* ordered PbSi3.5Ge0.5 [No. 8]: r2SCAN volume per atom 23.6 Å³ per atom
* Na5Co2S4Br [No. 44], Te substituting for S, sublattice concentration 1/12: PBEsol+DMFT long-time d-shell moment in the paramagnet (maximum over sites) 2.820 μ_B, largest instantaneous d-shell moment m_inst 2.858 μ_B
* GaAl2P2Sb [No. 8], (010)-oriented surface, film thickness 8.0 Å: HSE06 mean NN distance 2.388 Å, slab thickness between the outermost nuclei 6.956 Å, shortest nearest-neighbor distance 2.318 Å
* Ta2Te3 [No. 12], sheet, 2-layer stack: r²SCAN+D3(BJ)-ATM calculated band gap Eg 0.00 eV
* NiAg2Al5 [No. 160], Zn substituting for Ag (next to 6 Ag and 6 Al), sublattice concentration 1/8: r²SCAN+SOC average DOS within approximately ±0.4 eV of the Fermi level 0.407 states/eV per atom
* Rb3IrO4 [No. 139], Cl substituting for O, 25% Cl doping: PBEsol average DOS within approximately ±0.4 eV of the Fermi level 0.220 states/eV per atom, near-EF spin polarization -17.56 %, net spin magnetic moment per cell 1 μ_B, maximum local spin moment 0.382 μ_B
* ScAuO3 [Cmmm], Co substituting for Au (site 2 of 2), 1 in 6: r²SCAN+rVV10 net spin magnetic moment per cell 2 μ_B, maximum local spin moment 1.712 μ_B
* CdAlInO4 [No. 74]: SCAN+rVV10 formation energy from the elements -2.24 eV atom⁻¹
* Ti3AlC [No. 166], Pb substituting for Ti, sublattice concentration 1/21: HSE06 average DOS within approximately ±0.4 eV of the Fermi level 0.491 states/eV per atom
* Li2NiIn [F-43m], (110) surface, 8.7 Å film: r2SCAN mean NN distance 2.565 Å, slab thickness between the outermost nuclei 6.796 Å, shortest nearest-neighbor distance 2.426 Å
* RbInP [No. 12], neutral F interstitial, 36-atom simulation cell, with respect to the elemental phases: PBEsol E_form -3.26 eV
* MgYPd [No. 62]: PET-MAD-S 1.6 (machine-learned potential) isotropic shear modulus μ (Hill approximation) 21.37 GPa, polycrystalline Young's modulus (Hill) 57.69 GPa, ν (Hill average) 0.350, longitudinal acoustic velocity (polycrystalline average) 4.072 km/s, isotropic aggregate VS 1.957 km/s, θD^el 234.5 K
* TaW5Mo [No. 42], (100)-oriented surface, film thickness 7.9 Å: r2SCAN mean NN distance 2.576 Å, slab thickness between the outermost nuclei 6.361 Å, shortest nearest-neighbor distance 2.475 Å
* Ti6Sn2O [No. 164], neutral Ti-site vacancy, supercell of 27 atoms: HSE06 average DOS within approximately ±0.4 eV of the Fermi level 0.623 states/eV per atom
* LaY4Ag [No. 123], (101)-oriented surface, film thickness 10.4 Å: HISS+SOC (remark: doubtful: it includes the strain energy of another functional's geometry) surface energy 1.05 J m-2
* In3GaTe3S [No. 1]: r2SCAN average DOS within approximately ±0.4 eV of the Fermi level 0.371 states/eV per atom
* α-lead dioxide, Cl substituting for O, sublattice concentration 1/16: LDA energy of substitution 1.56 eV
* Sc2MnNiO6 [No. 14], (010)-oriented surface, film thickness 5.3 Å: PBEsol+U (remark: not the ground state) ionisation energy 5.83 eV
* CoIrSi4 [No. 123], Cu substituting for Ir, sublattice concentration 1/4: SevenNet-0 (machine-learned potential) (remark: doubtful: it relaxed to a cell whose proportions differ from the given one's by over 8%) energy of substitution 1.71 eV
* Ga3NPAs [No. 156], neutral Ga-site vacancy (site 4 of 6), 36-atom simulation cell, with respect to the elemental phases: PET-OMat-S+D3(BJ) (machine-learned potential) E_form 2.97 eV
* Nb5Pd4Au [P4/mmm], (101) surface, 11.1 Å film: PET-OMAD-S (machine-learned potential) surface energy 2.34 J m-2
* Zr3TaN2 [Cmcm]: HSE06 average DOS within approximately ±0.4 eV of the Fermi level 0.337 states/eV per atom
* CdZn2SSe2 [I-4m2], neutral Se vacancy, 30-atom cell: HSE06 calculated largest energy gap near the Fermi level 2.339 eV, calculated energy of the lowest unoccupied state relative to the highest occupied state 2.339 eV
* Ir2Ni [No. 139], (001)-oriented surface, film thickness 10.8 Å: vdW-DF-C09 average DOS within approximately ±0.2 eV of the Fermi level 1.629 states/eV per atom
* Ga7P3As3Sb [No. 44]: r²SCAN+rVV10 calculated largest energy gap near the Fermi level 0.933 eV, calculated energy of the lowest unoccupied state relative to the highest occupied state 0.933 eV
* KVCl6 [F-43m], neutral Cl vacancy, 32-atom cell: PBEsol+DMFT long-time d-shell moment in the paramagnet (maximum over sites) 1.116 μ_B, largest instantaneous d-shell moment m_inst 1.847 μ_B
* SrSiV2O8 [No. 147], (11-20)-oriented surface, film thickness 7.9 Å: PBEsol calculated band gap Eg 0.00 eV
* Rb3AuSn4 [Pmmn]: PBEsol volume per atom 38.2 Å³ per atom
* Nb2Sn2Te3S3Se2 [Cm]: MVS calculated band gap Eg 0.00 eV
* Cd3S2Se [No. 186], (10-10)-oriented surface, film thickness 3.6 Å: HSE12s calculated minimum direct band gap 2.816 eV
* SrPbBaBN3 [I4/mmm]: PET-MAD-S 1.6 (machine-learned potential) formation energy from the elements -0.71 eV atom⁻¹
* Hf9Zr3N5F [No. 8], middle pair: r2SCAN lattice parameter a 11.83 Å, lattice parameter b 9.750 Å, c lattice constant 11.25 Å, d_min(F–F) 5.173 Å